DFT results

the isolated neutral B–Ni diatomic system (pair energy minus the sum of the isolated-atom energies, lowest state found) was studied in scalar-relativistic MP2 (remark: not checked against measurements), where its V(r = 0.35 Å) equals 789.4 eV, its V(r = 0.4 Å) equals 564.7 eV, its V(r = 0.45 Å) equals 412.5 eV, its V(r = 0.5 Å) equals 302.6 eV, its V(r = 0.6 Å) equals 161.9 eV and its V(r = 0.7 Å) equals 86.10 eV.

Within scalar-relativistic LDA, an isolated pair of neutral W and Ir atoms (lowest electronic state found, relative to the separate atoms) (remark: not checked against measurements) is found to have a V(r = 1 Å) of 280.8 eV.